According to optB88-vdW//rev-vdW-DF2, the reaction Mo(acac)3(g) + 3/4 NH3(g) → Mo(s) + 3 CH3CHO(g) + 21/8 C2H4(g) + 3/4 HCN(g) + 3 CO(g) (acac: acetylacetonate) (remark: this method missed its lab check, putting depositions too far uphill) has an electronic reaction energy of 8.91 eV, a reaction free energy with each gas at 1 bar (200 °C) of 2.15 eV, a reaction free energy with each gas at 1 bar (300 °C) of 0.89 eV and a reaction free energy with each gas at 1 bar (400 °C) of -0.35 eV.
At the RPBE//rev-vdW-DF2 level, the reaction RuCl2(CO)3(g) + 2 SiH(CH3)3(g) → Ru(s) + 2 SiCl(CH3)3(g) + 3 CO(g) + H2(g) (remark: this method missed its lab check, putting depositions too far uphill) shows an electronic reaction energy of 0.27 eV, a reaction free energy with each gas at 1 bar (200 °C) of -1.75 eV, a reaction free energy with each gas at 1 bar (300 °C) of -2.13 eV and a reaction free energy with each gas at 1 bar (400 °C) of -2.50 eV.